First-principles data

cadmium selenide [P42/mnm, #136] (+3.6% shear strain between [110] and [001]) was studied in hybrid DFT (HSE06) (remark: without LO-TO splitting), where its highest zone-center phonon equals 190 cm⁻¹.
Within hybrid DFT (HSE06), trirutile zinc tantalate (+3% uniaxial strain along [001], other dimensions held) is found to have a theoretical smallest direct gap of 4.379 eV. Measurements on unstrained ZnTa2O6 (Pbcn) find a band gap of 4.36 eV.
Within HSE12s+SOC, WCoGe [P63mc] is found to have a volume of 13.4 Å³ per atom.
Within SCAN, Hf2OSe [P63/mmc, #194] is found to have a density of states within about 0.2 eV of the Fermi level of 0.252 states/eV per atom.
Within AM05, Zn4SrSi3 [P4/mmm, #123] (on the lattice of CaZn4Si3) is found to have a theoretical band gap of 0.00 eV.
Within DFT (PBEsol), Al3Ga3P2Sb4 [P3m1, #156] is found to have a bulk modulus of 58 GPa.
B2PAs [I-42d, #122] was studied in evGW0@PBEsol, where its theoretical band gap equals 1.92 eV.
IrAlLi2O4 [P2/m, #10] (-2% biaxial strain in the (100) plane) was studied in vdW-DF-cx, where its volume equals 8.8 Å³ per atom.
Within PET-OMAD-S (machine-learned potential), SrRu2O6 [P-31m] (+2.25% shear strain between [1-100] and [0001]) is found to have an energy relative to the unstrained cell of 0.833 meV/atom and a shear stress of 0.893 GPa.
Within DFT (PBEsol), Al4ZnRu3 [Pmmm, #47] is found to have a volume of 13.4 Å³ per atom.
Tl3NaBr4 [Cmmm, #65] (+3% uniaxial strain along [010], other dimensions held) was studied in r2SCAN0+SOC, where its theoretical smallest direct gap equals 3.409 eV.
Within PET-OMAD-S (machine-learned potential), PdHfSi [C2/m, #12] is found to have a bulk modulus of 168 GPa.
Zr2Si3C5 [I-4m2, #119] was studied in hybrid DFT (HSE06) (remark: doubtful), where its theoretical smallest direct gap equals 0.419 eV.
Ti3HfCN3 [Pm-3m, #221] was studied in DFT (LDA), where its volume equals 9.8 Å³ per atom.
Within r2SCAN+D3(BJ), AuPd3 [I4/mmm, #139] (-0.75% biaxial strain in the (100) plane) is found to have a theoretical band gap of 0.00 eV.
Within DFT (r2SCAN), NbSnS4 [C2/m] is found to have a density of states within about 0.4 eV of the Fermi level of 0.350 states/eV per atom.
SrInB2O6 [R-3] was studied in DFT (r2SCAN), where its formation energy equals -2.40 eV per atom.
Within r2SCAN+SOC, LuFrTe2 [P63/mmc, #194] is found to have an electron effective mass of 0.44 electron masses.
Within DFT (r2SCAN), Cu3Au-type Mn3Ge is found to have a magnetic moment of 2.34 μB per atom. Experimentally, Mn3Ge (D0_22, I4/mmm) has a saturation moment per atom of 0.23 μB (298 K, composition Mn3.4Ge).
CaMgAl [Imma] was studied in optB88-vdW, where its density of states within about 0.2 eV of the Fermi level equals 0.593 states/eV per atom.
Ac4AsPH4Br2 [C2/m] was studied in DFT (r2SCAN), where its formation energy equals -1.48 eV per atom.
Within LDA (VWN), IGZO [R3m, #160] (-3% biaxial strain in the (0001) plane) is found to have a theoretical band gap of 1.20 eV. As measured, unstrained InGaZnO4 (R-3m) has a band gap of 3.5 eV (single crystal).
Within DFT (PBEsol), In4N3P [I-42m, #121] is found to have a volume of 17.6 Å³ per atom.
Within hybrid DFT (HSE06), BiAcNa2Se4 [P2/m, #10] (remark: without LO-TO splitting) is found to have a highest zone-center phonon of 168 cm⁻¹.